Computed values

| compound | symmetry | system | method | remark | result |
|---|---|---|---|---|---|
| MgScIrPt | P4mm, tetragonal | neutral Mg vacancy, supercell of 32 atoms | TM | - | electronic DOS in a window of about ±0.4 eV centered on the Fermi energy 0.287 states/eV per atom |
| Ba2OHI | - | (100) surface slab, thickness t ≈ 12 Å (ordered-cell indices) | sX-LDA | - | theoretical minimum direct band gap 3.777 eV |
| MgCd3Se3Te | P3m1 | (11-20) surface, 10.9 Å film | GGA-PBEsol | - | electron affinity χ 4.14 eV |
| Hf2IrSi2 | P4/mbm, tetragonal | - | GGA-PBEsol | - | electronic DOS in a window of about ±0.4 eV centered on the Fermi energy 0.358 states/eV per atom |
| CaTaNbRu3 | I4/mmm, tetragonal | - | AM05 | - | electronic DOS in a window of about ±0.4 eV centered on the Fermi energy 0.612 states/eV per atom |
| silver indium sulfide | Pmn21, orthorhombic | (100) facet, film thickness 10.3 Å | r²SCAN | - | specific surface energy 0.32 J m-2 |
| Mn2Pt6Ni | Fmmm, orthorhombic | (001) facet, film thickness 11.6 Å | PBEsol+DMFT | not the ground state | maximum long-time d-shell magnetic moment in the paramagnetic phase 4.068 μ_B; largest instantaneous d-shell moment m_inst 4.157 μ_B |
| BaBiSe3 | P-1 | neutral Se-on-Bi antisite, 30-atom cell, from the pure elements | SCAN+rVV10 | doubtful: it includes the strain energy of another functional's geometry | defect formation enthalpy ΔHf 1.62 eV |
| Ti5O | C2/c, monoclinic | - | GGA-PBEsol | - | electronic DOS in a window of about ±0.4 eV centered on the Fermi energy 0.863 states/eV per atom |
| Mn2Pt5Zn | Pbam, orthorhombic | - | GGA-PBEsol | - | electronic DOS in a window of about ±0.4 eV centered on the Fermi energy 0.517 states/eV per atom; spin polarisation in the vicinity of the Fermi level 51.75 %; Voigt–Reuss–Hill shear modulus 89.78 GPa; Hill Young's modulus EH 237.6 GPa; largest on-site spin moment 3.795 μ_B; Hill-averaged Poisson ratio 0.324 |
| CsAg2Br3 | Cmcm | - | SevenNet-l3i5 (machine-learned potential) | - | mean atomic volume 37.4 A^3/atom |
| CsKS | Pnma, orthorhombic | - | optB88-vdW | - | mean atomic volume 34.6 A^3/atom |
| CrMo2WPt4Pd4 | Pmm2 | - | r²SCAN | - | electronic DOS in a window of about ±0.4 eV centered on the Fermi energy 0.664 states/eV per atom; spin polarisation in the vicinity of the Fermi level 13.78 %; largest on-site spin moment 2.787 μ_B |
| HfTi2Bi | P21/m, monoclinic | - | PET-MAD-S 1.6 (machine-learned potential) | - | mean atomic volume 20.6 A^3/atom |
| Hg3Zn5S8 | Pm, monoclinic | neutral Hg vacancy (site 1 of 3), vs. pure elements, 32 atoms/cell | GGA-PBEsol | - | defect formation enthalpy ΔHf 2.50 eV |
| Cs2PoI6 | Fm-3m | Ta substituting for Po, 1 in 4 | DD-r2SCANH | - | net spin magnetic moment per cell 1 μ_B; largest on-site spin moment 0.748 μ_B |
| huntite-type YbAl3B4O12 | - | neutral B vacancy (site 1 of 2), vs. pure elements, 40 atoms/cell | PET-OMat-S (machine-learned potential) | - | defect formation enthalpy ΔHf 10.83 eV |
| CaIn2TiO6 | R3 | neutral O vacancy (3-fold site), 40-atom cell | HSE | - | theoretical largest spacing between adjacent energy levels near the Fermi level 2.748 eV; theoretical HOMO-LUMO gap 2.748 eV |
| NbRh2Zn | I4/mmm, tetragonal | - | PBEsol+DMFT | - | maximum long-time d-shell magnetic moment in the paramagnetic phase 0.076 μ_B; largest instantaneous d-shell moment m_inst 1.701 μ_B; quasiparticle mass renormalisation 1.109 |
| La3LuO6 | R-3, rhombohedral | neutral native Lu interstitial, supercell of 40 atoms | HSE | - | theoretical largest spacing between adjacent energy levels near the Fermi level 4.088 eV; theoretical HOMO-LUMO gap 0.108 eV; net spin magnetic moment per cell 1 μ_B; largest on-site spin moment 0.037 μ_B |
| W2NiB2 | Immm, orthorhombic | Al dopant on a B site, site fraction 1/14 | HSE | - | electronic DOS in a window of about ±0.4 eV centered on the Fermi energy 0.232 states/eV per atom |
| RuNi3Al4 | P4/mmm, tetragonal | (110) facet, film thickness 6.2 Å | r²SCAN | - | electronic DOS in a window of about ±0.2 eV centered on the Fermi energy 0.427 states/eV per atom |
| Ti2MoAu | P4/mmm, tetragonal | (110) facet, film thickness 9.1 Å | MACE-MPA-0 (machine-learned potential) | - | specific surface energy 1.85 J m-2 |
| rock-salt TiC | Fm-3m | Cu substituting for Ti, 1 in 16 | r²SCAN | - | cell length a 4.325 Å; doped-site bond distance d_avg, averaged over the 6 nearest neighbours 2.195 Å; change in cell volume per atom -0.185 % |